r²SCAN+rVV10 predicts that the reaction Cl* → Cl(g) (desorption of a radical) at a surface Al atom on AlSb (110) surface, otherwise clean (a neighbouring Sb bears nothing, 1.61 nm² cell) has a d_Al-Cl of the breaking bond, before rupture of 2.13 angstrom.